Simulation summary

zincite (zinc oxide), complex of silver substituting for zinc and sulfur substituting for oxygen, charge 0, spin 1/2, about C3v symmetry, nucleus: S with 3 Zn at 2.27 Å and 1 Ag at 2.32 Å, part of the defect, 2.32 Å from the atom with the most spin | HSE06 hybrid DFT (remark: the isotropic part lacks core polarization) | ³³S hfcc a_iso: 47.5 MHz | ³³S axial hyperfine coupling constant b (where A∥ = a + 2b): 33.3 MHz
BN [F-43m], C on B's site next to S on N's site, charge +1, spin 1/2, about C3v symmetry, nucleus: S with 3 B at 1.77 Å and 1 C at 1.99 Å, part of the defect, 1.99 Å from the atom with the most spin | HSE06 hybrid DFT (remark: the isotropic part lacks core polarization) | ³³S hfcc a_iso: 158 MHz | ³³S axial hyperfine coupling constant b (where A∥ = a + 2b): 16.5 MHz
4H-silicon carbide, complex of sulfur substituting for carbon and a missing silicon atom, 4H polytype, charge -1, spin 1/2, on the hexagonal site of C and the quasi-cubic site of Si, about C1 symmetry, nucleus: S with 3 Si at 2.16 to 2.18 Å, part of the defect, 3.02 Å from the atom with the most spin | DD-PBE0 on HSE06 geometries (remark: the isotropic part lacks core polarization) | ³³S hfcc a_iso: 5.62 MHz | ³³S axial hyperfine coupling constant b (where A∥ = a + 2b): 1.63 MHz
monoclinic hafnium oxide, complex of sulfur substituting for oxygen and titanium substituting for hafnium, charge -2, spin 1, on the O site with 3 Hf at a mean 2.08 Å, about C1 symmetry, nucleus: S with 1 Ti at 2.33 Å and 3 Hf at 2.36 to 3.07 Å, part of the defect, 2.33 Å from the atom with the most spin | DD-PBE0 on HSE06 geometries (remark: the isotropic part lacks core polarization) | ³³S hfcc a_iso: -5.83 MHz | ³³S axial hyperfine coupling constant b (where A∥ = a + 2b): 0.25 MHz
diamond cubic silicon, complex of a substitutional sulfur impurity and a fluorine interstitial, charge 0, spin 1/2, about Cs symmetry, nucleus: S with 3 Si at 2.31 Å and 1 F at 2.47 Å, part of the defect, 2.31 Å from the atom with the most spin | PBEsol on HSE06 geometries (remark: probably depends on the cell's size; sensitive to the k-mesh; the isotropic part lacks core polarization) | ³³S hfcc a_iso: 78.9 MHz | ³³S axial hyperfine coupling constant b (where A∥ = a + 2b): 2.72 MHz